Simulation summary

According to HSE06, monoclinic BaSnCuSe3 in P2_1/m, no. 11 ((010) biaxial strain, ε = -2%) has a theoretical band gap of 0.0 eV. According to r2SCAN, tetragonal Ag2Cu5 in I4/mmm, no. 139 has a theoretical band gap of 0.0 eV. According to optB88-vdW, trigonal SnGeTe3 in P-31m, no. 162 (-3% biaxial strain parallel to (0001), zero out-of-plane strain) has a theoretical band gap of 0.0 eV. According to evGW0@r2SCAN, Cd2Zn2Se3Te in C2 (-1% biaxial strain in the (001) plane) has a theoretical band gap of 1.9 eV. At the HSE06 level, rhombohedral LuInSe2 in R3m, no. 160 shows a theoretical band gap of 1.0 eV. According to PBEsol0, CdI2-type NiO2 (+1.6% [1-100] uniaxial strain, lateral dimensions fixed) has a theoretical band gap of 3.3 eV. According to HSE06, Rb2NaTa3Se9 in P-3m1 has a theoretical band gap of 0.0 eV. According to HSE06, orthorhombic Hf2TiO5 in Cmc2_1, no. 36 (pressurized to 6 GPa) has a theoretical band gap of 1.5 eV.